DFT results

hexagonal tantalum nitride (TaN) (space group P-6m2, No. 187), freestanding (0001) thin film (t = 0.72 nm), 5-layer slab, Ta-terminated on both sides | PBEsol + non-self-consistent spin-orbit coupling on rescaled r2SCAN geometries (remark: functionals differ widely on its moments) | g(E_F), electronic density of states per atom at the Fermi level: 0.590 states/(eV atom)
cubic ruthenium aluminide (RuAl) (space group Pm-3m, No. 221), unsupported nanowire of diameter 0.95 nm with its axis along [100], made, wire stoichiometry Al8Ru8, 16 atoms in the 1D unit cell | RPBE on rescaled r2SCAN geometries (remark: functionals differ widely on its moments) | g(E_F), electronic density of states per atom at the Fermi level: 1.17 states/(eV atom)
cubic copper (Cu) (space group Fm-3m, No. 225), P randomly substituted for Cu, N_defects/N_sites = 2.9/100 | DFT (PBEsol) | g(E_F), electronic density of states per atom at the Fermi level: 0.29 states/(eV atom)
cubic scandium trialuminide (Al3Sc) (space group Pm-3m, No. 221), freestanding (111) thin film (t = 1.89 nm), 8 atomic layers thick, top surface covered by an ordered hydrogen overlayer at 3.5 atoms nm⁻² | RPBE on rescaled r2SCAN geometries | density of states at the Fermi energy per conductor atom: 0.336 states/(eV atom)
cubic rhodium aluminide (RhAl) (space group Pm-3m, No. 221), unsupported nanowire of diameter 1.55 nm with its axis along [111], made, wire stoichiometry Al37Rh37, 74 atoms in the 1D unit cell | RPBE on rescaled r2SCAN geometries (remark: a slightly lower magnetic state may exist) | g(E_F), electronic density of states per atom at the Fermi level: 0.662 states/(eV atom)
cubic ScAl (space group Pm-3m, No. 221), randomly distributed Al vacancies, 6.1 defects per 100 lattice sites, i.e. 12% of the Al sublattice | r2SCAN on PBEsol geometries | g(E_F), electronic density of states per atom at the Fermi level: 0.53 states/(eV atom)
tetragonal tantalum phosphide (TaP) (space group I4_1md, No. 109), freestanding (112) thin film (t = 1.09 nm), asymmetric slab of 10 atomic layers, Ta-terminated top surface | PBEsol + non-self-consistent spin-orbit coupling on rescaled r2SCAN geometries (remark: functionals differ widely on its moments) | g(E_F), electronic density of states per atom at the Fermi level: 0.494 states/(eV atom)
orthorhombic dinickel silicide (Ni2Si) (space group Pnma, No. 62), freestanding (100) thin film (t = 0.49 nm), 12-layer slab, Ni-terminated on both sides, outermost Ni–Ni interlayer spacing 0.63 Å before relaxation | RPBE on rescaled r2SCAN geometries | g(E_F), electronic density of states per atom at the Fermi level: 0.834 states/(eV atom)
hexagonal molybdenum phosphide (MoP) (space group P-6m2, No. 187), unsupported nanowire of diameter 0.76 nm with its axis along [0001], made, wire stoichiometry Mo5P5, 10 atoms in the 1D unit cell | RPBE on rescaled r2SCAN geometries (remark: functionals differ widely on its moments) | g(E_F), electronic density of states per atom at the Fermi level: 0.494 states/(eV atom)
Nb (space group Im-3m), free-standing 0.94 nm thick (110) film, 4 atomic layers | PBEsol on rescaled r2SCAN geometries | g(E_F), electronic density of states per atom at the Fermi level: 1.23 states/(eV atom)
Ir (space group Fm-3m), randomly placed interstitial B atoms, 2.9 per 100 lattice sites | LDA on PBEsol geometries | g(E_F), electronic density of states per atom at the Fermi level: 0.89 states/(eV atom)
orthorhombic platinum silicide (PtSi) (space group Pnma, No. 62), freestanding (010) thin film (t = 0.9 nm), 5 ML thick | r2SCAN meta-GGA | g(E_F), electronic density of states per atom at the Fermi level: 0.274 states/(eV atom)
RuSi (space group Pm-3m), randomly placed Si vacancies, 11.8 per 100 lattice sites, or 24% of the Si sites | DFT (PBEsol) | g(E_F), electronic density of states per atom at the Fermi level: 0.69 states/(eV atom)
cubic silver (Ag) (space group Fm-3m, No. 225), unsupported nanowire of diameter 1.55 nm with its axis along [100], made, 45 atoms per period | r2SCAN meta-GGA | g(E_F), electronic density of states per atom at the Fermi level: 0.249 states/(eV atom)
hexagonal trititanium aluminide (Ti3Al) (space group P6_3/mmc, No. 194), Al randomly substituted for Ti, 6.2 defects per 100 lattice sites, i.e. 8% of the Ti sublattice | DFT (PBEsol) | g(E_F), electronic density of states per atom at the Fermi level: 0.73 states/(eV atom)
cubic nickel monoaluminide (NiAl) (space group Pm-3m, No. 221), randomly distributed Ni vacancies, 2.8 defects per 100 lattice sites, i.e. 6% of the Ni sublattice | r2SCAN on PBEsol geometries | g(E_F), electronic density of states per atom at the Fermi level: 0.38 states/(eV atom)
W (space group Im-3m), free-standing 0.61 nm diameter [111] nanowire, 5 atoms per repeat | PBEsol on rescaled r2SCAN geometries | g(E_F), electronic density of states per atom at the Fermi level: 0.990 states/(eV atom)
orthorhombic titanium disilicide (TiSi2) (space group Fddd, No. 70), chemical (antisite) disorder, long-range atomic order 0.74, ordered limit 1, random limit 0 | DFT (PBEsol) | g(E_F), electronic density of states per atom at the Fermi level: 0.46 states/(eV atom) | energy per atom relative to the perfect crystal: 0.205 eV/atom
cubic hafnium nitride (HfN) (space group Fm-3m, No. 225), Ti randomly substituted for Hf, 2.9 defects per 100 lattice sites, i.e. 6% of the Hf sublattice | DFT (PBEsol) | g(E_F), electronic density of states per atom at the Fermi level: 0.31 states/(eV atom)
orthorhombic zirconium monosilicide (ZrSi) (space group Cmcm, No. 63), Si randomly substituted for Zr, 6.2 defects per 100 lattice sites, i.e. 12% of the Zr sublattice | LDA on PBEsol geometries (remark: many defects may have changed form on relaxing; not fully relaxed) | g(E_F), electronic density of states per atom at the Fermi level: 0.38 states/(eV atom)
cubic cobalt disilicide (CoSi2) (space group Fm-3m, No. 225), randomly distributed Co vacancies, 12.1 defects per 100 lattice sites, i.e. 36% of the Co sublattice | LDA on PBEsol geometries | g(E_F), electronic density of states per atom at the Fermi level: 0.28 states/(eV atom)
Pt (space group Fm-3m), free-standing 0.39 nm thick (100) film, 2 atomic layers | PBEsol + non-self-consistent spin-orbit coupling | g(E_F), electronic density of states per atom at the Fermi level: 1.79 states/(eV atom)
PtAl (space group P213), free-standing 1.03 nm thick (110) film, 18 atomic layers, both faces Al-terminated and cut 0.65 Å above the next Al/Pt layer | PBEsol + non-self-consistent spin-orbit coupling on rescaled r2SCAN geometries | g(E_F), electronic density of states per atom at the Fermi level: 0.345 states/(eV atom)
orthorhombic Al6Re (space group Cmcm, No. 63), chemical (antisite) disorder, long-range atomic order 0.00, ordered limit 1, random limit 0 | LDA on PBEsol geometries (remark: the perfect host distorts too; the lattice partly rebuilt itself on relaxing; a cell changed shape, which a film might not allow; not fully relaxed) | g(E_F), electronic density of states per atom at the Fermi level: 0.39 states/(eV atom) | energy per atom relative to the perfect crystal: 0.171 eV/atom
tetragonal Os2Al3 (space group I4/mmm, No. 139), Al randomly substituted for Os, 6.0 defects per 100 lattice sites, i.e. 15% of the Os sublattice | LDA on PBEsol geometries | g(E_F), electronic density of states per atom at the Fermi level: 0.30 states/(eV atom)
tetragonal titanium trialuminide (Al3Ti) (space group I4/mmm, No. 139), randomly distributed Ti vacancies, D0_22 phase, defects on 48% of Ti sites, or 12.0 per 100 total sites | r2SCAN on PBEsol geometries (remark: many defects may have changed form on relaxing; a cell changed shape, which a film might not allow) | g(E_F), electronic density of states per atom at the Fermi level: 0.42 states/(eV atom)
cubic Mo3Al (space group Pm-3n, No. 223), chemical (antisite) disorder, long-range atomic order 0.89, ordered limit 1, random limit 0 | LDA on PBEsol geometries | g(E_F), electronic density of states per atom at the Fermi level: 0.48 states/(eV atom) | energy per atom relative to the perfect crystal: 0.054 eV/atom
tetragonal dimolybdenum nitride (Mo2N) (space group I4_1/amd, No. 141), Al randomly substituted for Mo, 12.0 defects per 100 lattice sites, i.e. 18% of the Mo sublattice | LDA on PBEsol geometries (remark: the perfect host distorts too; even the perfect host changes shape in PBEsol, so it may not keep this structure) | g(E_F), electronic density of states per atom at the Fermi level: 0.48 states/(eV atom)
tetragonal copper dialuminide (CuAl2) (space group I4/mcm, No. 140), Al randomly substituted for Cu, 6.2 defects per 100 lattice sites, i.e. 19% of the Cu sublattice | DFT (PBEsol) | g(E_F), electronic density of states per atom at the Fermi level: 0.29 states/(eV atom)
cubic trivanadium silicide (V3Si) (space group Pm-3n, No. 223), chemical (antisite) disorder, long-range atomic order 0.75, ordered limit 1, random limit 0 | DFT (PBEsol) | g(E_F), electronic density of states per atom at the Fermi level: 1.0 states/(eV atom) | energy per atom relative to the perfect crystal: 0.084 eV/atom
hexagonal niobium disilicide (NbSi2) (space group P6_222, No. 180), chemical (antisite) disorder, long-range atomic order 0.50, ordered limit 1, random limit 0 | DFT (PBEsol) (remark: the lattice partly rebuilt itself on relaxing; not fully relaxed) | g(E_F), electronic density of states per atom at the Fermi level: 0.41 states/(eV atom) | energy per atom relative to the perfect crystal: 0.379 eV/atom
tetragonal tantalum arsenide (TaAs) (space group I4_1md, No. 109), freestanding (001) thin film (t = 0.59 nm), asymmetric slab of 4 atomic layers, Ta-terminated top surface | PBEsol on rescaled r2SCAN geometries | g(E_F), electronic density of states per atom at the Fermi level: 0.701 states/(eV atom)